According to DFT (PBEsol), Cs2F4O2Os [C2/m] has a calculated VBM–CBM gap of 1.2 eV.